Computed values

compound, space group, case, functional, remark, result
beta-Si3N4, P6_3/m, "germanium atom occupying a silicon lattice site paired with silicon on the nitrogen site, charge +2, Cs symmetry, local vibrational mode: the 2nd highest of 3, mostly of atoms other than the defect's Si, in a phonon gap", RPBE at r2SCAN's lattice, "its lab check passed, but had no case like this", harmonic vibrational frequency 807 cm-1
clean Ru(0001) surface, -, "band of the symmetric C-H stretch of CH2 bonded to C and three Ru (one mode per cell) at the reacting site after the step ZnEt2 → ZnEt* + Et*, 1.0 nm² cell", rev-vdW-DF2, such values missed their lab check in r2SCAN+rVV10; the product may have lower forms, harmonic frequency 2304 cm-1
Q³ α-cristobalite SiO2(101) surface (4.9 SiOH nm⁻²), -, "band of the umbrella of CH3 bonded to Si (3 modes per cell) at the reacting site before the step O-SiMe3* + Al2Me6 → O-Al2Me5* + SiMe4 (earlier: SiMe3(NMe2) binds at O-H and loses NMe2 as HNMe2), 1.6 nm² cell", r2SCAN+rVV10, such values missed their lab check in r2SCAN+rVV10, harmonic vibrational frequency (intensity-weighted average) 1272 cm-1; harmonic vibrational frequency upon H-to-D isotopic substitution 1013 cm-1
wurtzite GaN, -, "aluminum atom occupying a gallium lattice site paired with a beryllium atom occupying a gallium lattice site, charge 0, Cs symmetry, local vibrational mode: the 8th highest of 8, in a phonon gap", r2SCAN, "its lab check passed, but had no case like this", harmonic vibrational frequency 369 cm-1
α-Al2O3, R-3c, "silicon atom occupying an aluminum lattice site paired with interstitial oxygen, charge -1, C1 symmetry, local vibrational mode: the highest of 2", PBEsol at r2SCAN's lattice, "its lab check passed, but had no case like this", vibrational wavenumber in the harmonic approximation using a cell with 80 sites and a single k point 965 cm-1
monoclinic ZrO2, P21/c, "Hf on Zr's site next to Si on Zr's site, charge 0, C1 symmetry, local vibrational mode: the highest of 3, mainly a stretch of O-Si", r2SCAN, "its lab check passed, but had no case like this; the structure may be metastable in r2SCAN", harmonic vibrational frequency 905 cm-1; harmonic vibrational frequency with silicon-30 substituted for the defect's silicon-28 atom 896 cm-1; harmonic LVM frequency with one ¹⁶O located 1.64 Å from the defect Si replaced by ¹⁸O 879 cm-1
amorphous HfO2 with 6.7 OH per nm², -, "band of the Hf-O stretch of OH bonded to Hf (mixed with the bend of OH bonded to Hf; 2 modes per cell) at the reacting site before the step O-H* + MoO2Cl2 → O-MoO2Cl* + HCl, 1.2 nm² cell", PBEsol, "such values missed their lab check in r2SCAN+rVV10; one small patch, and a learned potential made the glass", harmonic vibrational frequency (intensity-weighted average) 555 cm-1
amorphous InGaZnO4 with a surface OH density of 6.9 nm⁻², -, "band of the O-H stretch of hydrogen-bonded OH bonded to Ga and In (the higher in wavenumber of 2 such; one mode per cell) at the reacting site after the step O-H* + MoO2Cl2 → O-MoO2Cl* + HCl, 1.2 nm² cell", rev-vdW-DF2, "such values missed their lab check in r2SCAN+rVV10; one small patch, and a learned potential made the glass; the product may have lower forms", harmonic frequency 3266 cm-1
otherwise H-covered Si(110), -, "band of the Ge-H stretch of GeH bonded to Ge and two Si (one mode per cell) at the reacting site before the step CH3* + H* → CH4(g) (at two bonded surface atoms (Ge-CH3 and Ge-H)), 1.3 nm² cell", r2SCAN+rVV10, -, harmonic frequency 2058 cm-1; anharmonic wavenumber estimated from a Morse potential 1977 cm-1; harmonic vibrational frequency upon H-to-D isotopic substitution 1465 cm-1
HfZrO4, Pc, "C on O's site, polar orthorhombic phase, Hf and Zr in alternate (001) planes, charge +3, at a 4-fold site of O, C1 symmetry, local vibrational mode: the 2nd highest of 2, an asymmetric O-C-O stretch", PBEsol at r2SCAN's lattice, "its lab check passed, but had no case like this", harmonic vibrational frequency 1011 cm-1
"(NH2 + H)/AlN(10-10) at full coverage (one NH2 atop each surface Al, one H atop each surface N)", -, "band of the symmetric N-H stretch of hydrogen-bonded NH2 bonded to Al (one mode per cell) at the reacting site before the step N-H* + N-Hf(NH2)3* → (N)2Hf(NH2)2* + NH3 (earlier: HfCl4 binds at N-H and loses Cl as HCl, then NH3 replaces the grafted group's Cl with NH2, releasing HCl (three times)), 0.9 nm² cell", rev-vdW-DF2, -, harmonic frequency 3305 cm-1
4H-SiC, -, "phosphorus atom occupying a carbon lattice site paired with silicon on the carbon site, 4H polytype, charge +1, Cs symmetry, local vibrational mode: the highest of 3, in a phonon gap", RPBE at r2SCAN's lattice, "its lab check passed, but had no case like this", harmonic vibrational frequency 676 cm-1
bare Mo(110), -, "band of the symmetric C-H stretch of CH3 bonded to three Mo (one mode per cell) at the reacting site after the step GaMe3 → GaMe2* + Me*, 1.1 nm² cell", r2SCAN+rVV10, such values missed their lab check in r2SCAN+rVV10; the product may have lower forms, harmonic frequency 2718 cm-1; anharmonic wavenumber estimated from a Morse potential 2576 cm-1; harmonic vibrational frequency upon H-to-D isotopic substitution 1961 cm-1
zincite (ZnO), -, "copper atom occupying a zinc lattice site paired with a silicon atom occupying a zinc lattice site, charge +1, C1 symmetry, local vibrational mode: the 4th highest of 6, mostly of atoms other than the defect's Si", r2SCAN, "its lab check passed, but had no case like this", harmonic vibrational frequency 774 cm-1; harmonic vibrational frequency with silicon-30 substituted for the defect's silicon-28 atom 773 cm-1
cubic GaP, -, "nitrogen atom occupying a phosphorus lattice site paired with a sulfur atom occupying a phosphorus lattice site, charge +1, Cs symmetry, local vibrational mode: the 2nd highest of 3", PBEsol at r2SCAN's lattice, -, vibrational wavenumber in the harmonic approximation using a cell with 64 sites and a single k point 468 cm-1